Simulation summary

Formula & Space group & Theory & Formation energy per atom [eV/atom] \\
\hline
K2Li2PbO4 & C2/m & r²SCAN & -1.6 \\
K3As5O9 & P31m, no. 157 & r²SCAN & -1.5 \\